First-principles data

With DFT (r2SCAN), we obtain for LuYO3 (Pnma) a 5d-projected electron count per Lu site in the occupied bands of 1.2, a mean energy of the filled lutetium 5d states measured from the valence band edge of -2.71 eV, a 4f-projected electron count per Lu site in the occupied bands of 14, a mean energy of the filled lutetium 4f states measured from the valence band edge of -1.44 eV, a 4d-projected electron count per Y site in the occupied bands of 1.2 and a mean energy of the filled yttrium 4d states measured from the valence band edge of -2.53 eV.
With r2SCAN+rVV10, we obtain for Ba2IrSbN (P4/mmm) an average interband dielectric loss factor ε″ over the 800–2500 nm band of 12.
With r2SCAN+rVV10 shifted to the HSE06 gap, we obtain for orthorhombic Cs3Ge2Br4Cl3 (Imm2, No. 44) a refractive index along the a axis at 589 nm of 2.38, a refractive index n along [010] at λ = 589 nm of 2.20 and a refractive index for 589 nm light polarised parallel to the c-axis of 2.51.
With r2SCAN+U, we obtain for triclinic Li4CrW3O12 (P1, No. 1) a size of the spin moment per chromium atom with spin-orbit interaction included of 2.38 μ_B.
Calculations on trigonal CsYZnCl6 (P312, No. 149) with r2SCAN+rVV10 yield an average atomic basin volume of cesium from Bader analysis of 38.9 Å3, an average atomic basin volume of yttrium from Bader analysis of 13.9 Å3, an average atomic basin volume of zinc from Bader analysis of 10.4 Å3 and an average atomic basin volume of chlorine from Bader analysis of 32.9 Å3.
With DFT (r2SCAN), we obtain for half-Heusler ErAuPb an average net Bader charge per Er atom of 1.69 e, an average net Bader charge per Au atom of -1.42 e and an average net Bader charge per Pb atom of -0.28 e.
Calculations on tetragonal YbRuRhGe2 (I-4m2, No. 119) with DFT (r2SCAN) yield an ε_2^inter(0.5 eV) of 57, an ε_2^inter(0.75 eV) of 30, an ε_2^inter(1 eV) of 21, an ε_2^inter(1.25 eV) of 18, an ε_2^inter(1.5 eV) of 18 and an ε_2^inter(2 eV) of 17.
Calculations on Sr10Cu5WMo4O30 (C2/m) with r2SCAN+U yield an E_f of -2.40 eV/atom.
With DFT (r2SCAN), we obtain for tetragonal MgAg6Sn2 (P42/mnm, No. 136) a DOS at E_F with SOC of 0.28 per eV per atom.
With r2SCAN+rVV10, we obtain for Nb3SeBr6Cl (P3m1) a main component V_zz of the EFG tensor at Nb of -9.21 ×10²¹ V/m², an asymmetry parameter of the electric field gradient at Nb of 0.01, an absolute value of the nuclear quadrupole coupling constant of niobium of 71.3 MHz, a highest-frequency Nb NQR line of 11.9 MHz, a main component V_zz of the EFG tensor at Se of -2.12 ×10²¹ V/m² and an asymmetry parameter of the electric field gradient at Se of 0.00.
Calculations on orthorhombic Pd3Bi (Pmma, No. 51) with DFT (r2SCAN) yield a Drude plasma energy ħΩ_p of 3.46 eV, a root mean square (RMS) electron velocity on the Fermi surface of 4.27 ×10⁵ m/s, an interconnect figure of merit ρλ of 19.6 ×10⁻¹⁶ Ω m², a minimum plasma energy ħω_p of 2.94 eV, a largest intraband plasma frequency of 4.17 eV and a ρ × λ (best axis) of 14.3 ×10⁻¹⁶ Ω m².
With DFT (r2SCAN), we obtain for monoclinic Sr6Pt2N (P21/c, No. 14) a C11 of 52.5 GPa, a C12 of 23.8 GPa, a C13 of 19.3 GPa, a C22 of 56.8 GPa, a C23 of 28.9 GPa and a C33 of 41.5 GPa.
Calculations on monoclinic Ba2Cu2Sn (C2/c, No. 15) with DFT (r2SCAN) yield a DOS at E_F with SOC of 0.09 per eV per atom.
Calculations on tetragonal Ce2Cu2O2TeSe (P4mm, No. 99) with DFT (r2SCAN) yield a main component V_zz of the EFG tensor at Cu of 0.82 ×10²¹ V/m², an asymmetry parameter of the electric field gradient at Cu of 0.36, an absolute value of the nuclear quadrupole coupling constant of copper of 4.38 MHz, a highest-frequency Cu NQR line of 2.24 MHz, a main component V_zz of the EFG tensor at O of -0.60 ×10²¹ V/m² and an asymmetry parameter of the electric field gradient at O of 0.45.
With DFT (r2SCAN), we obtain for rhombohedral Ca3NiPd6Pt2 (R-3m, No. 166) a d_NN(Ni–Pd) of 2.57 Å, a d_NN(Pd–Pt) of 2.72 Å, a d_NN(Ca–Pd) of 3.01 Å and a d_NN(Ca–Pt) of 3.10 Å.
Calculations on orthorhombic BaMgAuZn2 (Imm2, No. 44) with DFT (r2SCAN) yield a C44 of 23.0 GPa, a C55 of 24.7 GPa and a C66 of 10.9 GPa.